First-principles data

interstitial O at the asymmetric 52.2° grain boundary (3 -4 0)/(2 -11 10) (Σ75) in CsCl-type NiAl, site ranked 128 of 141 from the most stable by a learned potential, 0.81 solute atoms per nm²
functional: r²SCAN
remark: not checked against measurements; may depend on the cell's size
segregation energy E_seg referenced to the lowest-energy site in bulk NiAl (negative = favorable): -0.13 eV